| crystal | symmetry | system | theory | result |
|---|---|---|---|---|
| molybdenum | Im-3m | periodically ordered alloy containing 1 Sc_Mo per 16 Mo lattice sites, neutral Mo15Sc cell of symmetry Pm-3m, in tension along [100], other stresses relaxed | DFT (PBEsol) | Cauchy stress at 1% tensile strain 3.61 GPa; Cauchy stress at 2.5% tensile strain 8.64 GPa; Cauchy stress at 5% tensile strain 16.0 GPa; Cauchy stress at 7.5% tensile strain 21.6 GPa; Cauchy stress at 10% tensile strain 25.9 GPa; Cauchy stress at 12.5% tensile strain 27.9 GPa |
| aluminum nitride | P63mc | periodically ordered alloy containing 1 Te_N per 8 N lattice sites, wurtzite structure, neutral Al8N7Te cell of symmetry P3m1, in tension along [0001], other stresses relaxed | DFT (PBEsol) | Cauchy stress at 1% tensile strain 2.97 GPa; Cauchy stress at 2.5% tensile strain 7.28 GPa; Cauchy stress at 5% tensile strain 13.9 GPa; Cauchy stress at 7.5% tensile strain 19.4 GPa; Cauchy stress at 8.8% tensile strain 21.3 GPa; Cauchy stress at 9.4% tensile strain 21.9 GPa |